At the RPBE on rescaled r2SCAN geometries level, a neutral missing O atom (v_O) in iridium(IV) oxide (P42/mnm, tetragonal) (with pure oxygen as the reservoir for the removed atom) (remark: not checked against measurements) shows a defect formation energy of 2.90 eV.
According to DD-PBE0, interstitial H in amorphous In-Ga oxide (In:Ga = 1:5) (180-atom sample no. 5, Fermi level at the conduction band minimum, against ½H2) (remark: a learned potential made the glass; not checked against measurements; includes a lasting rearrangement of the glass) has a ΔE_f of OH adjacent to two trapped electrons at its lowest-energy site (q = -1) of -0.20 eV.
At the DD-RSH-CAM level, S on O's site in rhombohedral YOF (R-3m) (remark: a further charge may be stable; the carriers may be the host's own; a charge may not be stable) shows a minimum stable charge state of -4 e.
According to r2SCAN+rVV10, a free-standing (210) film of 8 cation layers cut from antipolar orthorhombic (Pbca) Hf0.5Zr0.5O2 (indexed on a 10.0 × 5.2 × 5.1 Å cell, Hf and Zr in alternate planes, bare) (remark: not checked against measurements) has a d_1,2 (cation layers numbered from the higher-E_vac surface) of 1.282 Å, a d_2,3 (cation layers numbered from the higher-E_vac surface) of 2.236 Å, a d_3,4 (cation layers numbered from the higher-E_vac surface) of 1.475 Å, a d_4,5 (cation layers numbered from the higher-E_vac surface) of 2.124 Å, a d_5,6 (cation layers numbered from the higher-E_vac surface) of 1.474 Å and a d_6,7 (cation layers numbered from the higher-E_vac surface) of 2.234 Å.
According to r2SCAN+rVV10, rutile TiO2 with 2 In for Ti and 2 Cl for O in 8 formula units (lowest arrangement found, stress-free, space group Imma, the ideal rutile cell's axes a ≤ b) (remark: not checked against measurements) has an a of 4.836 Å, a b-axis length of 4.836 Å, a c lattice parameter of 3.111 Å, a V/Z of 36.12 Å3 and a largest deviation of α, β or γ from 90° of 6.8 deg.
At the r2SCAN+rVV10 level, BCl3 adsorption on OH- and H-covered Ge(100)-2×1, one OH and one H per dimer, all OH on the same side of the row (not dissociated, surface concentration 0.78E14 cm-2) (remark: at best metastable, as a reacted form is lower in r2SCAN+rVV10) shows a slab deformation energy of 0.43 eV, a deformation energy of the adsorbate of 1.41 eV, an interaction term of the adsorption energy, with adsorbate and surface in their deformed geometries of -3.29 eV, a ΔE_c,nl on adsorption (nonlocal dispersion term) of -0.34 eV, a change in zero-point energy upon adsorption of 0.02 eV and a maximum adsorbate vibrational wavenumber (harmonic approximation) of 998 cm-1.
At the r2SCAN level, an O atom (bonded to 1 In and 2 Zn; 3.81 Å from the defect) at interstitial H (charge -1; as a hydroxyl; nearest metals Zn at 2.4 Å, Ga at 2.4 Å, Ga at 2.5 Å, In at 2.7 Å and Zn at 2.7 Å) in a-InGaZnO4 model prepared by cooling at 270 K/ps (remark: such values missed their lab check; a learned potential made the glass; the structure isn't a minimum in HSE06; it may ionize in a larger cell; metals trap two of the electrons, and in HSE06 such forms are almost never as stable as charge +1; the sign means little, as η is near 1) shows a ¹⁷O QCC (C_Q) of -4.40 MHz and an asymmetry parameter η of the electric field gradient tensor of 0.90.
According to harmonic transition-state theory on rev-vdW-DF2, the reaction between surface-bound Al(CH3) and H that leaves Al and CH4 adsorbed on an Al3Ta(110) surface terminated by aluminum (remark: this method missed its lab check on barriers; a lower minimum lies just before the saddle) has a log10 of the forward reaction rate per site in s⁻¹ at unit coverages and 200 °C of -2.0, a log10 of the forward reaction rate per site in s⁻¹ at unit coverages and 300 °C of 0.5 and a log10 of the forward reaction rate per site in s⁻¹ at unit coverages and 400 °C of 2.3.
According to HSE06 on r2SCAN+rVV10 geometries, a free-standing (112) film of 5 cation layers cut from tetragonal (P42/nmc) HfO2 (indexed on a 3.6 × 3.6 × 5.2 Å cell, bare, held to its symmetry) (remark: this method missed its lab check; keeps its phase only while its symmetry is held; the k-mesh can miss a band edge) has an ionisation potential from the bulk valence band maximum averaged over the two faces of 7.35 eV.
According to PBE0-D3(BJ)//ωB97X-D3(BJ), the gas-phase reaction e + AlH(OH2) → H2O⁺ + AlH + 2e (remark: not checked against measurements; a structure keeps a stray imaginary mode) has a thermochemical threshold at 0 K of 12.81 eV.
According to rev-vdW-DF2, MoO(NH)Cl bound to the (001) face of β-Mo2N terminated by both molybdenum and nitrogen has an adsorbate net charge from Bader charge analysis of -1.06 e, a work function change upon adsorption at one adsorbate per 1.08 nm² of 0.04 eV and a wavenumber of the stiffest harmonic adsorbate mode of 3336 cm-1.
According to one-shot HSE06 on r2SCAN+rVV10 orbitals and geometries, an m-HfO2 (-111) slab in vacuum (P21/c, 6 cation layers) (bare, doped with 1 Nb for Hf and 1 N for O per 44 Å² cell, dopants in the middle layers) (remark: not checked against measurements; the k-mesh can miss a band edge) has an ionisation potential referenced to the higher of the two faces' vacuum levels of 7.60 eV, an IP (surface with the lower vacuum level) of 7.54 eV, an electron affinity of the surface with the higher vacuum level of 2.98 eV, an electron affinity (E_vac − E_C), lower-E_vac surface of 2.92 eV and a calculated E_g (counting any surface states) of 4.62 eV.
At the DD-RSH-CAM level, a substitutional Sb impurity at the Cd site (Sb_Cd) in zinc-blende cadmium monosulfide (F-43m, cubic) (remark: a charge may not be stable) shows an emission bandwidth at 300 K for electron capture by a center of charge +2 of 0.45 eV.
According to HSE06 on r2SCAN+rVV10 geometries, Zn-substituted TiO2 in the brookite phase (1 Zn replacing Ti, 1 O vacancy, 16-f.u. cell) (lowest-energy configuration found, zero stress) (remark: the same calculation in r2SCAN+rVV10 missed its lab check; these methods wrongly put other TiO2 phases below rutile; the brookite cell's phonons weren't tested) has an energy difference ΔE relative to the rutile structure of -31.8 meV per formula unit.
At the binary-encounter-Bethe (BEB) theory on Hartree-Fock orbitals with an ωB97M-V threshold level, gaseous BBr2I (name: dibromoiodoborane) (remark: not checked against measurements) shows a 70 eV total electron ionisation (EI) cross-section of 14.1 Å², a 100 eV total electron ionisation (EI) cross-section of 13.1 Å², a 200 eV total electron ionisation (EI) cross-section of 9.74 Å², a 500 eV total electron ionisation (EI) cross-section of 5.42 Å² and a 1000 eV total electron ionisation (EI) cross-section of 3.21 Å².
According to r2SCAN-D4//ωB97X-D3(BJ), the gas-phase ion-pair formation e⁻ + Mo(PhEt)2 → Mo(PhEt)⁻ + PhEt⁺ + e⁻ (PhEt: ethylbenzene) (remark: not checked against measurements) has a thermochemical threshold at 0 K of 11.49 eV.
At the r2SCAN+rVV10 level, (Al, H) co-doped rutile TiO2 (1 Ti-site Al and 1 interstitial H in 8 f.u.) ((101) epilayer commensurately strained on MoO2, most stable atomic arrangement identified, sp. gr. P1, crystallographic axes of ideal rutile) (remark: not checked against measurements; for one orientation of the dopants) shows an a of 4.701 Å, a b-axis length of 4.787 Å, a c lattice parameter of 2.913 Å, a V/Z of 32.73 Å3 and a largest deviation of α, β or γ from 90° of 2.6 deg.
At the optB88-vdW//rev-vdW-DF2 level, CH3N(CH3)NH* → N(CH3)2* + NH* on the N-terminated ε-TaN(10-11) surface (remark: not checked against measurements) shows a reaction energy relative to isolated adsorbed species, without coadsorbate interactions of -2.56 eV.
According to RPBE//rev-vdW-DF2, H loss from cyclo[CH2CH2CH2CH2CH]* to the surface, giving cyclo[CH2CH2CH2CHCH]* + H*, on N/Ti-terminated TiN(100) has an activation energy from the adsorbed reactant of 1.07 eV.
At the HSE06 ΔSCF level, a Hf atom (bonded to 7 O at 2.03 to 2.22 Å; 2.1 Å from the defect's centre; 6.1 Å into the amorphous HfO2 from the interface) at an O vacancy (charge +2; 4.4 Å into the amorphous HfO2 from the interface) in a stack of amorphous HfO2/amorphous In3GaZn2O8 heterostructure (remark: atoms' shifts narrowly missed their lab check; one small model of the interface; includes a wider rearrangement of the stack; atoms move off their sites; the defect has rebonded away from its first site; the frozen core made Hf's shifts 21% too large in test molecules) shows a Hf 4f CLS vs. the same atom with the defect absent of 0.40 eV.
According to r2SCAN, an In atom (neighbours O at 2.08, 2.09, 2.10, 2.18 and 2.31 Å; nearest metal Ga at 3.04 Å; 2.56 Å from the defect) at an O vacancy (charge +1; the missing O was bonded to 1 In, 1 Ga and 1 Zn; nearest metals Zn at 1.7 Å, Ga at 1.9 Å, In at 2.6 Å, Ga at 3.0 Å and Ga at 3.0 Å) in amorphous oxide with a metal composition of In:Ga:Zn = 1:3:2 (remark: a learned potential made the glass; this form is never the stable one in HSE06) has a s-like net spin within the atom's PAW radius of 0.002 electrons, an atomic p spin population (PAW sphere) of 0.000 electrons and a d-projected spin population within the atomic PAW sphere of 0.000 electrons.
According to r2SCAN, an In atom (bonded to 5 O; to 6 O without the defect; 2.73 Å from the defect) at an O vacancy (charge +2; the missing O was bonded to 4 In; nearest metals In at 1.8 Å, In at 2.3 Å, In at 2.7 Å, In at 2.7 Å and In at 3.4 Å) in amorphous ternary oxide containing indium and zinc in a mole ratio of 1 to 1 (remark: such values missed their lab check, which had only other elements; a learned potential made the glass; the structure isn't a minimum in HSE06; includes a lasting rearrangement of the glass) has a C_Q (e²qQ/h) of ¹¹⁵In of 299 MHz and an asymmetry parameter η of the electric field gradient tensor of 0.66.
According to r2SCAN ΔSCF on r2SCAN+rVV10 geometries, a C atom (bonded to 3 H and C; one of 4 alike) of intact adsorbed Ti(OEt)4 on silanol-terminated SiO2 (α-cristobalite, (101) face) with 4.9 single ≡Si–OH sites per nm² (at a coverage of 0.61/nm²) (remark: its lab check passed, but had no case like this) has a C 1s BE (vs. E_vac of the adsorbate-free surface, one-point calibration to experiment) of 290.02 eV.
According to r2SCAN-D4//ωB97X-D3(BJ), the gas-phase dissociation InMe(NCO) → InMe + NCO (remark: not checked against measurements) has a bond dissociation energy at 0 K of 2.71 eV.